DFT results

- MgAu5Zn4 (No. 123): r2SCAN plasma frequency 8.37 eV, rms Fermi velocity 13.7 ×10⁵ m/s, resistivity times mean free path 9.86 ×10⁻¹⁶ Ω m², lowest plasma frequency 7.43 eV, highest plasma frequency 8.81 eV, resistivity times mean free path along best axis 8.96 ×10⁻¹⁶ Ω m²
- TbWC2 (No. 62): r2SCAN plasma frequency 3.19 eV, rms Fermi velocity 4.31 ×10⁵ m/s, resistivity times mean free path 22.4 ×10⁻¹⁶ Ω m², lowest plasma frequency 2.48 eV, highest plasma frequency 3.70 eV, resistivity times mean free path along best axis 17.8 ×10⁻¹⁶ Ω m²
- Sc5Ir2In4 (No. 55): r2SCAN plasma frequency 3.12 eV, rms Fermi velocity 4.19 ×10⁵ m/s, resistivity times mean free path 23.4 ×10⁻¹⁶ Ω m², lowest plasma frequency 2.37 eV, highest plasma frequency 4.19 eV, resistivity times mean free path along best axis 15.3 ×10⁻¹⁶ Ω m²
- Pd2PtAgAu4 (No. 123): r2SCAN plasma frequency 6.18 eV, rms Fermi velocity 8.10 ×10⁵ m/s, resistivity times mean free path 11.0 ×10⁻¹⁶ Ω m², lowest plasma frequency 5.89 eV, highest plasma frequency 6.31 eV, resistivity times mean free path along best axis 10.5 ×10⁻¹⁶ Ω m²
- Y2CoGe3 (No. 25): r2SCAN plasma frequency 2.49 eV, rms Fermi velocity 3.99 ×10⁵ m/s, resistivity times mean free path 35.1 ×10⁻¹⁶ Ω m², lowest plasma frequency 1.56 eV, highest plasma frequency 3.32 eV, resistivity times mean free path along best axis 22.2 ×10⁻¹⁶ Ω m²
- CrMnFe (No. 164): r2SCAN plasma frequency 2.56 eV, rms Fermi velocity 1.79 ×10⁵ m/s, resistivity times mean free path 15.7 ×10⁻¹⁶ Ω m², lowest plasma frequency 2.46 eV, highest plasma frequency 2.76 eV, resistivity times mean free path along best axis 14.2 ×10⁻¹⁶ Ω m²
- MgAg2Zn9 (R-3m): r2SCAN plasma frequency 4.54 eV, rms Fermi velocity 8.41 ×10⁵ m/s, resistivity times mean free path 22.5 ×10⁻¹⁶ Ω m², lowest plasma frequency 4.24 eV, highest plasma frequency 5.08 eV, resistivity times mean free path along best axis 19.3 ×10⁻¹⁶ Ω m²
- Sr2Ag16In (No. 160): r2SCAN plasma frequency 4.95 eV, rms Fermi velocity 7.43 ×10⁵ m/s, resistivity times mean free path 16.0 ×10⁻¹⁶ Ω m², lowest plasma frequency 4.62 eV, highest plasma frequency 5.54 eV, resistivity times mean free path along best axis 13.8 ×10⁻¹⁶ Ω m²
- TiV6Mn2 (C2/m): r2SCAN plasma frequency 4.46 eV, rms Fermi velocity 3.29 ×10⁵ m/s, resistivity times mean free path 8.82 ×10⁻¹⁶ Ω m², lowest plasma frequency 3.51 eV, highest plasma frequency 5.63 eV, resistivity times mean free path along best axis 5.59 ×10⁻¹⁶ Ω m²
- Pd12Au3Sn (No. 123): r2SCAN plasma frequency 4.66 eV, rms Fermi velocity 3.65 ×10⁵ m/s, resistivity times mean free path 10.4 ×10⁻¹⁶ Ω m², lowest plasma frequency 4.33 eV, highest plasma frequency 4.81 eV, resistivity times mean free path along best axis 9.76 ×10⁻¹⁶ Ω m²
- MnIrSi (No. 189): r2SCAN plasma frequency 3.62 eV, rms Fermi velocity 5.33 ×10⁵ m/s, resistivity times mean free path 21.1 ×10⁻¹⁶ Ω m², lowest plasma frequency 2.55 eV, highest plasma frequency 5.12 eV, resistivity times mean free path along best axis 10.9 ×10⁻¹⁶ Ω m²
- Ba4Ru3O10 (No. 139): r2SCAN plasma frequency 2.88 eV, rms Fermi velocity 4.78 ×10⁵ m/s, resistivity times mean free path 29.0 ×10⁻¹⁶ Ω m², lowest plasma frequency 0.38 eV, highest plasma frequency 3.52 eV, resistivity times mean free path along best axis 19.5 ×10⁻¹⁶ Ω m²
- CaLa2Ga (Cmcm): r2SCAN plasma frequency 2.19 eV, rms Fermi velocity 2.70 ×10⁵ m/s, resistivity times mean free path 29.8 ×10⁻¹⁶ Ω m², lowest plasma frequency 1.22 eV, highest plasma frequency 2.87 eV, resistivity times mean free path along best axis 18.2 ×10⁻¹⁶ Ω m²
- Ba2MgGa2 (C2/m): r2SCAN plasma frequency 2.13 eV, rms Fermi velocity 2.91 ×10⁵ m/s, resistivity times mean free path 33.0 ×10⁻¹⁶ Ω m², lowest plasma frequency 1.77 eV, highest plasma frequency 2.37 eV, resistivity times mean free path along best axis 28.2 ×10⁻¹⁶ Ω m²
- Ba3Ir4Zn4 (No. 217): r2SCAN plasma frequency 0.66 eV, rms Fermi velocity 3.14 ×10⁵ m/s, resistivity times mean free path 358 ×10⁻¹⁶ Ω m²
- Ca6PdSb2 (No. 189): r2SCAN+rVV10 plasma frequency 1.55 eV, rms Fermi velocity 2.41 ×10⁵ m/s, resistivity times mean free path 59.2 ×10⁻¹⁶ Ω m², lowest plasma frequency 0.89 eV, highest plasma frequency 2.36 eV, resistivity times mean free path along best axis 30.2 ×10⁻¹⁶ Ω m²